| formula | case | functional | Mo-Cl bond length (bond that breaks during the reaction) [Å] | Mo-Cl MBO (bond broken on reaction) | Si-O bond length (bond that breaks during the reaction) [Å] | Si-O MBO (bond broken on reaction) | d(Mo–O) for the bond formed by the reaction [Å] | Mo-O MBO (bond formed on reaction) |
|---|---|---|---|---|---|---|---|---|
| complex formed between MoCl$_5$ and Si(OH)(OSiH$_3$)$_3$ in the gas phase before they react to yield Mo(OH)Cl$_4$ and SiCl(OSiH$_3$)$_3$ | doublet; second reactant: a molecular model of a lone silanol; surface modeled: silica | ωB97X-D3(BJ) | 2.33 | 1.00 | 1.68 | 0.96 | 2.22 | 0.29 |